DFT results

CaLaNi2Si4 (Amm2) by hybrid DFT (HSE06) -> B_0 107 GPa
SrCeHg₂ (P4/mmm) by PET-OMat-S (machine-learned potential) (remark: doubtful: the cell and its end members may not have kept one structure) -> ΔE_mix vs. Pm3̄m CeHg and Pm3̄m SrHg 24 meV/atom
ordered Sc₀.₅In₀.₅N (I4₁/amd), +0.75% (001) biaxial strain by MGGAC -> calculated band gap E_g 2.35 eV
ordered ZrS₀.₅SeTe₀.₅ (P3m1) by rVV10 (remark: without LO-TO splitting) -> highest optical phonon frequency at Γ 287 cm⁻¹
Pb₂SbAsO₄I₂ (Amm2) by hybrid DFT (HSE06) (remark: doubtful: it includes the strain energy of another functional's geometry) -> ΔE_mix vs. Cmcm PbSbO₂I and Cmcm PbAsO₂I 6.372 meV/atom
ordered Mg₀.₇₅Cd₀.₂₅O (P4̄3m) by MS2 (remark: doubtful: it includes the strain energy of another functional's geometry) -> formation energy -2.20 eV per atom
BaZrAs₂ (P6₃/mmc) by DFT (r2SCAN) -> average volume per atom 26.8 Å^3/atom
MgPb₂I₆ (C2/m), uniaxially strained by +1.5% along [010] by HSE06+D3(BJ) (remark: without LO-TO splitting) -> highest optical phonon frequency at Γ 218 cm⁻¹